DFT results

With r2SCAN+D3(BJ), we obtain for BeZn4STe4 [I-4] a total (electronic + ionic) dielectric constant of 9.8. With MS-PBEl, we obtain for ordered In0.5Ga0.5Sb [R3m] an electronic density of states near the Fermi level (within about 0.2 eV) of 0.035 states/eV per atom. With GGA-PBEsol, we obtain for intermetallic LaAgPt2Zn2 [Cccm] an E_form of -0.61 eV/atom. With rVV10, we obtain for SnWS2Se2 [P-6m2] (remark: without LO-TO splitting) a highest phonon wavenumber at q = 0 (without LO–TO splitting) of 338 cm^-1.